Simulation summary

EuSO4 (space group Pnma, #62) | r²SCAN | pressure derivative of the band gap 14.3 meV/GPa | calculated volume deformation potential of the band gap a_V -1.00 eV | calculated volume deformation potential of the minimum direct band gap -1.00 eV | d ln μ/d ln V of the magnetic moment μ 0.00 | K 70.1 GPa
Ti3Cu4Si4 (space group Immm, #71) | r²SCAN (remark: metallic, and in good metals electrons carry most of the heat) | bulk/shear modulus ratio 1.80 | v_l 6.88 km/s | transverse elastic wave velocity v_t 3.89 km/s | average speed of sound 4.32 km/s | Debye temperature 540 K | minimum lattice contribution to the thermal conductivity 1.4 W/m-K
Ni5Pt6In (space group P2/m) | r²SCAN | heat of formation -0.19 eV/atom
MgZnTe2 (space group P-4m2, #115) | r²SCAN+rVV10 | electron effective mass m_n* (density of states) 0.17 m_0 | CB effective density of states at 300 K 1.7e+18 cm^-3 | energy distance from the lowest conduction band to the next 0.68 eV | effective mass of a hole (m*_h) 0.70 m_0 | hole DOS mass m_dh 1.9 m_0 | 300 K effective density of valence-band states N_V 6.3e+19 cm^-3